Simulation summary

HSE06 gives the point defect Fe_Zr in monoclinic zirconia (P2₁/c) (-1 charge state with 5 unpaired e⁻) an on-site force constant of Fe along the softest direction of 10.3 eV/Å², an on-site force constant of Fe along the intermediate principal axis of 11.8 eV/Å² and an on-site force constant of Fe along the stiffest direction of 13.1 eV/Å².